First-principles data

According to PBE, Ba4MgZnAs4 in I222 (-0.75% biaxial strain in the (001) plane) (remark: doubtful) has a hole mass (harmonic mean over directions) of 0.367 m_e.

According to PBEsol, VWSe4 in P-6m2, hexagonal has a net magnetic moment of 0.14 μB/atom.